First-principles data

According to HSE06, orthorhombic Al5Co4Ir (Cmmm) has a near-Fermi-level density of states (DOS, window half-width ≈ 0.2 eV) of 0.220 states/eV per atom.
At the PBEsol level, the (110) tetragonal CoTi2 surface (I4/mmm) (10.4 Å film) shows a near-Fermi-level density of states (DOS, window half-width ≈ 0.2 eV) of 1.141 states/eV per atom, a spin polarization ratio near the Fermi energy of 1.22 % and a highest spin moment of any atom of 0.111 μB.
According to HISS, a (110) thin film of C5Ti6 (about 9 Å thick) has a near-Fermi-level density of states (DOS, window half-width ≈ 0.2 eV) of 0.339 states/eV per atom.
At the PBEsol level, the (110) surface of Y4RuCu3 (P4/mmm) (9.6 Å film) shows a near-Fermi-level density of states (DOS, window half-width ≈ 0.2 eV) of 0.849 states/eV per atom.
At the r2SCAN level, the (001) tetragonal CoNi2 surface (I41/amd) (20.7 Å film) shows a near-Fermi-level density of states (DOS, window half-width ≈ 0.2 eV) of 0.912 states/eV per atom, a spin polarization ratio near the Fermi energy of -68.27 % and a highest spin moment of any atom of 2.163 μB.
At the r2SCAN level, hexagonal AsB2Nb4Sn (P-6m2) shows a near-Fermi-level density of states (DOS, window half-width ≈ 0.2 eV) of 0.380 states/eV per atom.
According to PBEsol, the (11-20) trigonal CMoV surface (P3m1) (4.4 Å film) has a near-Fermi-level density of states (DOS, window half-width ≈ 0.2 eV) of 1.185 states/eV per atom.
At the r2SCAN+SOC level, the (101) tetragonal CuGa4Pt surface (P4/mmm) (6.7 Å film) shows a near-Fermi-level density of states (DOS, window half-width ≈ 0.2 eV) of 0.276 states/eV per atom.
At the HSE06 level, La3RhAg2In3 (P-62m) shows a near-Fermi-level density of states (DOS, window half-width ≈ 0.2 eV) of 0.803 states/eV per atom.
According to optB88-vdW, CaAu2In (P63/mmc) has a near-Fermi-level density of states (DOS, window half-width ≈ 0.2 eV) of 0.390 states/eV per atom.
According to r2SCAN, the (001) orthorhombic In2IrO6 surface (Pnnm) (13.1 Å film) has a near-Fermi-level density of states (DOS, window half-width ≈ 0.2 eV) of 0.521 states/eV per atom.
At the r2SCAN+SOC level, the (100) surface of Nb2S (C2/m) (6.8 Å film) shows a near-Fermi-level density of states (DOS, window half-width ≈ 0.2 eV) of 0.586 states/eV per atom.
At the r2SCAN+SOC level, the (100) surface of Mg6RhAg (I4/mmm) (6.8 Å film) (remark: doubtful) shows a near-Fermi-level density of states (DOS, window half-width ≈ 0.2 eV) of 0.323 states/eV per atom.
According to PBEsol+SOC, tetragonal CdCe2Pd2 (P4/mbm) has a near-Fermi-level density of states (DOS, window half-width ≈ 0.2 eV) of 2.979 states/eV per atom, a highest spin moment of any atom of 0.456 μB and a largest magnitude of the atomic orbital moment μ_L of 0.507 μB.
According to vdW-DF3-opt1, the (100) tetragonal CuGe2Hf surface (P4/nmm) (5.6 Å film) has a near-Fermi-level density of states (DOS, window half-width ≈ 0.2 eV) of 0.660 states/eV per atom.
According to PBEsol, the (110) tetragonal AgMgZr surface (P4/nmm) (11.6 Å film) has a near-Fermi-level density of states (DOS, window half-width ≈ 0.2 eV) of 0.772 states/eV per atom.